First-principles data

Crystal  Case  Functional  Remark  Thermodynamic charge-state transition energy (0/-1) measured from the valence band top of amorphous InGaZnO₄ [eV]
N_O+F near the a-SiO₂/a-InGaZnO₄ interface (model 2)  6.4 Å into the amorphous InGaZnO4 from interface 1  TASK  one site in one model; a metastable level in HSE06; the glass itself may hold the carrier; includes a wider rearrangement of the stack; its depth differs with its charge; the same calculation in HSE06 missed its lab check  0.88